First-principles data

When sodium lanthanum titanate (NaLaTi$_2$O$_6$) (Cmmm) is calculated with r²SCAN, the net magnetic moment is 0.00 μB/atom.
When Ca$_3$Pt$_4$Ge$_{13}$ (Pm$\bar{3}$n) is calculated with r²SCAN, the net magnetic moment is 0.00 μB/atom.
When Li$_2$Sn$_3$O$_7$ (P$\bar{1}$) is calculated with r²SCAN+rVV10, the net magnetic moment is 0.00 μB/atom.
We ran r²SCAN on Co6InSnC2 (Fm-3m) and found that its net magnetic moment is 0.61 μB/atom.
We ran r²SCAN on Mg$_2$GeSiN$_4$ (Pc) and found that its net magnetic moment is 0.00 μB/atom.
When NbO(AsO$_4$) (Pnma) is calculated with r²SCAN, the net magnetic moment is 0.00 μB/atom.
When trihafnium tetranitride (Hf$_3$N$_4$) (Imma) is calculated with GGA-PBEsol, the net magnetic moment is 0.00 μB/atom.
We ran r²SCAN on Mg$_2$Rh$_2$PtBi (P4/nmm) and found that its net magnetic moment is 0.00 μB/atom.
When Y5IrSn3 (Pnma) is calculated with r²SCAN, the net magnetic moment is 0.00 μB/atom.
When TaNi$_5$Te$_2$ (I4/mmm) is calculated with r²SCAN+rVV10, the net magnetic moment is 0.00 μB/atom.
When Mn$_3$Pd (Pm$\bar{3}$n) is calculated with r²SCAN, the net magnetic moment is 0.00 μB/atom.
We ran r²SCAN on Cu$_2$Zn$_2$VW$_3$O$_{16}$ (P2) and found that its net magnetic moment is 0.12 μB/atom.
When YFe$_4$P$_2$ (P4$_2$/mnm) is calculated with r²SCAN, the net magnetic moment is 1.47 μB/atom.
When MgAl$_6$As$_4$Se$_4$ (F$\bar{4}$3m) is calculated with r²SCAN+rVV10, the net magnetic moment is 0.00 μB/atom.
We ran r²SCAN+rVV10 on tellurium(IV) oxide (TeO$_2$) (P2/c) and found that its net magnetic moment is 0.00 μB/atom.
We ran r²SCAN+rVV10 on Mg$_2$HgTe$_3$ (Cmc2$_1$) and found that its net magnetic moment is 0.00 μB/atom.
We ran r²SCAN on Fe$_{10}$Ga$_3$Sb$_4$ (P6$_3$/m) and found that its net magnetic moment is 1.46 μB/atom.
We ran r²SCAN on Ba$_{12}$Ru$_3$O$_{17}$ (Immm) and found that its net magnetic moment is 0.00 μB/atom.
We ran r²SCAN on Na$_2$PbS$_2$ (C2/c) and found that its net magnetic moment is 0.00 μB/atom.
When Y2V2O7 (Fd-3m) is calculated with r²SCAN, the net magnetic moment is 0.18 μB/atom.
When Ti$_2$FeCo$_3$Si$_2$ (Pn$\bar{3}$m) is calculated with r²SCAN, the net magnetic moment is 0.38 μB/atom.
When MgThN$_2$ (Imma) is calculated with r²SCAN, the net magnetic moment is 0.00 μB/atom.
When CdSiAsP (I2$_1$2$_1$2$_1$) is calculated with r²SCAN+rVV10, the net magnetic moment is 0.00 μB/atom.
When Ir$_3$Si (Cmcm) is calculated with r²SCAN, the net magnetic moment is 0.00 μB/atom.